DFT results

compound	symmetry	case	functional	remark	result
GdGaAl2O6	Cm	-	r2SCAN+rVV10	-	largest local magnetic moment (spin contribution) 6.745 μB
Heusler MnFe2Al	Fm-3m	-	PBEsol	not the ground state	largest local magnetic moment (spin contribution) 2.114 μB; Poisson's ratio from the Hill-averaged bulk and shear moduli 0.239; longitudinal sound velocity vl (polycrystalline) 7.486 km/s; polycrystalline transverse sound velocity 4.384 km/s; Debye temperature derived from elastic moduli 651.1 K
FeCoPtNi	Pmmm	-	PBEsol	-	largest local magnetic moment (spin contribution) 2.847 μB
Pt3Fe2	R-3m, No. 166	ferromagnetic	LDA	-	largest local magnetic moment (spin contribution) 0.001 μB